Simulation summary

Task: estimate the rev-vdW-DF2 result for the band of the Si-H stretch of SiH bonded to three Si (4 modes per cell) at the reacting site after the step Si-H* + MoO2Cl2 → Si-MoO2Cl* + HCl on H-terminated Si(110) (one H per surface Si atom) (A_cell = 1.3 nm²) (remark: not checked against measurements; the product may have lower forms).
Answer: absolute IR intensity A per cell (E-field perpendicular to the surface) 12 km/mol